Formula, System, Functional, Remark, Result
complex of one oxygen vacancy and 2 hydrogen atoms near the interface of SiO2 on GaN(1-100), at a depth of 0.7 Å in amorphous SiO2 from interface 1, TASK, one site in one model; a metastable level in HSE06; the passivant doesn't stay bonded at the defect; the same calculation in HSE06 missed its lab check, energy of the +4/+3 transition level relative to the valence-band edge of GaN 0.97 eV
gallium dangling bond back-bonded to three nitrogen atoms near the interface of Si3N4 with the (1-100) surface of GaN, distance from interface 1 into the GaN: 0.6 Å, HSE06, one site in one model; one charge is only metastable; this method failed its lab check on Si and SiC, "energy of the 0/-1 transition level relative to the valence-band edge of GaN 3.59 eV; CTL (0/-1) depth below the GaN CBM -0.38 eV; E(0/-1) − EV, with EV of amorphous Si3N4 2.91 eV; depth of the (0/-1) defect level below the conduction band edge of amorphous Si3N4 1.54 eV"
N vacancy close to the GaN(0001)/Al2O3 interface, "interface 2 (Al2O3 on N-polar GaN(000-1)), 0.9 Å into the GaN", r2SCAN, one site in one model; one charge is only metastable; includes a wider rearrangement of the stack; the same calculation in HSE06 missed its lab check, energy of the +2/+1 transition level relative to the valence-band edge of GaN -0.19 eV; energy of the +1/0 transition level relative to the valence-band edge of GaN 3.13 eV